We ran EAM (force field) on Ni₇Co₂Fe₃ [Pmmm] (biaxially strained by -2% in the (001) plane) and found that its atomic volume is 11 Å3/atom.